AlAsPSc (space group R3m) ((112̄0) biaxial strain, ε = -1%) was studied in r2SCAN, where its strain-induced change in total energy equals 1.778 meV/atom and its average in-plane stress (tensile positive) equals -1.155 GPa.

AgCu₂SbTe₄ (space group I4̄2m) ((110) in-plane biaxial strain of +1.5%, no out-of-plane cell relaxation) was studied in HSE06, where its strain-induced change in total energy equals 4.330 meV/atom and its average in-plane stress (tensile positive) equals 1.498 GPa.

rock-salt InN (space group Fm-3m) (-2.4% biaxial strain in the (110) plane, other dimensions held) was studied in GFN1-xTB (tight binding), where its strain-induced change in total energy equals 15.40 meV/atom and its average in-plane stress (tensile positive) equals -8.013 GPa.

Within LDA, Zn5S2Se2Te (space group R3m) (+1.5% biaxial strain in the (10-10) plane) is found to have a strain-induced change in total energy of 3.811 meV/atom and an average in-plane stress (tensile positive) of 1.861 GPa.

HgSeTe₄Zn₄ (space group Cm) ((001) in-plane biaxial strain of +1.5%, no out-of-plane cell relaxation) was studied in Stillinger-Weber (force field), where its strain-induced change in total energy equals 4.769 meV/atom and its average in-plane stress (tensile positive) equals 1.782 GPa.

S₅SeSn₃ (space group P31m) ((0001) biaxial strain, ε = -0.75%) was studied in PET-OMAD-S+D3(BJ) (machine-learned potential), where its strain-induced change in total energy equals 1.093 meV/atom and its average in-plane stress (tensile positive) equals -1.095 GPa.

Within PBEsol, titanite-type CaGe2O5 (space group C2/c) (-2% uniaxial strain along [010]) is found to have a strain-induced change in total energy of 3.459 meV/atom and a uniaxial normal stress (compression negative) of -4.830 GPa.

Within r2SCAN, AsCs₂F₆Rb (space group Fm3̄m) (uniaxial [110] strain of +1.6%, laterally clamped) is found to have a strain-induced change in total energy of 0.833 meV/atom and a uniaxial normal stress (compression negative) of 0.768 GPa.

Within rigid-ion Morse (force field), O₂SrZn (space group R3̄m) ((0001) biaxial strain, ε = +1.2%) (remark: doubtful: it relaxed to a cell whose proportions differ from the given one's by over 8%) is found to have a strain-induced change in total energy of 1.094 meV/atom and an average in-plane stress (tensile positive) of 0.734 GPa.

Within r2SCAN, Al₃InP₂Sb₂ (space group Cm) ((001) in-plane biaxial strain of +2%, no out-of-plane cell relaxation) is found to have a strain-induced change in total energy of 9.594 meV/atom and an average in-plane stress (tensile positive) of 2.849 GPa.

Within PBEsol, Cl₂Cs₂F₄Ti (space group C2/m) ((001) biaxial strain, ε = -1.6%) is found to have a strain-induced change in total energy of 1.063 meV/atom and an average in-plane stress (tensile positive) of -0.402 GPa.

ordered In₀.₅Al₀.₅P (space group I4̄2d) ((001) biaxial strain, ε = -1.5%) was studied in PBEsol, where its strain-induced change in total energy equals 3.695 meV/atom and its average in-plane stress (tensile positive) equals -1.675 GPa.

HfAg5 (space group P4/mmm) (+2% biaxial strain in the (001) plane) was studied in HSE06 (remark: doubtful), where its strain-induced change in total energy equals 4.157 meV/atom.

Within LDA, wurtzite ZnO (space group P63mc) (-0.8% biaxial strain in the (10-10) plane) is found to have a strain-induced change in total energy of 0.968 meV/atom and an average in-plane stress (tensile positive) of -1.612 GPa.

InLiPtZr (space group F4̄3m) ((001) biaxial strain, ε = -1%) was studied in AM05, where its strain-induced change in total energy equals 1.977 meV/atom and its average in-plane stress (tensile positive) equals -1.826 GPa.

AlInLi₂S₃Se (space group P1) ((001) biaxial strain, ε = -0.8%) was studied in PBEsol, where its strain-induced change in total energy equals 0.335 meV/atom and its average in-plane stress (tensile positive) equals -0.313 GPa.

BN (space group P6̄m2) (uniaxial [11̄00] strain of -1.5%) was studied in GFN1-xTB (tight binding), where its strain-induced change in total energy equals 5.095 meV/atom and its uniaxial normal stress (compression negative) equals -11.80 GPa.

alpha-quartz GeO₂ (uniaxial [11̄00] strain of -0.8%) was studied in PBEsol, where its strain-induced change in total energy equals 0.125 meV/atom and its uniaxial normal stress (compression negative) equals -0.367 GPa.

Within PBEsol+D3(BJ)-ATM+SOC, SrSi2-type BaSi₂ ((001) in-plane biaxial strain of +2.4%, no out-of-plane cell relaxation) is found to have a strain-induced change in total energy of 11.61 meV/atom and an average in-plane stress (tensile positive) of 3.081 GPa.

Within r²SCAN+SOC, In₄N₄SZn (space group R3m) ((0001) biaxial strain, ε = +2%) is found to have a strain-induced change in total energy of 10.06 meV/atom and an average in-plane stress (tensile positive) of 4.836 GPa.

Within GFN1-xTB (tight binding), anatase TiO2 (space group I41/amd) (+1.6% biaxial strain in the (001) plane, other dimensions held) is found to have a strain-induced change in total energy of 5.580 meV/atom and an average in-plane stress (tensile positive) of 5.228 GPa.

InAl2NAs2 (space group P3m1) (+3% biaxial strain in the (0001) plane, other dimensions held) was studied in PBEsol, where its strain-induced change in total energy equals 20.09 meV/atom and its average in-plane stress (tensile positive) equals 5.115 GPa.

TiMoCu (space group P4/nmm) (+1.5% biaxial strain in the (100) plane) was studied in PET-MAD-S 1.6 (machine-learned potential), where its strain-induced change in total energy equals 4.670 meV/atom and its average in-plane stress (tensile positive) equals 3.447 GPa.

Within PBEsol, O₆SSb₂ (space group C2/c) ((010) biaxial strain, ε = -0.75%) is found to have a strain-induced change in total energy of 0.339 meV/atom and an average in-plane stress (tensile positive) of -0.550 GPa.

Pt7Ni2 (space group P-31m) (+0.8% biaxial strain in the (11-20) plane) was studied in HSE12s (remark: doubtful), where its strain-induced change in total energy equals 2.098 meV/atom and its average in-plane stress (tensile positive) equals 2.839 GPa.

Within PBEsol, BiK₂S₄Y (space group P2/m) (uniaxial [100] strain of +2.25%, laterally clamped) is found to have a strain-induced change in total energy of 3.602 meV/atom and a uniaxial normal stress (compression negative) of 1.954 GPa.

Th2N2Se (space group P-3m1) (+2% uniaxial strain along [1-100]) was studied in PET-OMat-S (machine-learned potential), where its strain-induced change in total energy equals 3.469 meV/atom and its uniaxial normal stress (compression negative) equals 2.767 GPa.

Within LDA, BiMgO₃ (space group R3̄) ((101̄0) biaxial strain, ε = -1%) is found to have a strain-induced change in total energy of 2.087 meV/atom and an average in-plane stress (tensile positive) of -2.431 GPa.

Within PBEsol, ordered In₀.₅Al₀.₅N (space group R3m) ((101̄0) biaxial strain, ε = -0.8%) is found to have a strain-induced change in total energy of 1.704 meV/atom and an average in-plane stress (tensile positive) of -2.535 GPa.

Within r2SCAN, GaInO₄Zn (space group R3m) ((0001) biaxial strain, ε = +2%) is found to have a strain-induced change in total energy of 7.660 meV/atom and an average in-plane stress (tensile positive) of 5.216 GPa.

ordered Cs₀.₅Li₀.₅I (space group P4/nmm) (uniaxial [001] strain of +3%, laterally clamped) was studied in GAM, where its strain-induced change in total energy equals 1.926 meV/atom and its uniaxial normal stress (compression negative) equals 0.542 GPa.

Within PBEsol, C₂CsO₂ (space group C2/m) (uniaxial [010] strain of +2.4%) is found to have a strain-induced change in total energy of 0.835 meV/atom and a uniaxial normal stress (compression negative) of 0.590 GPa.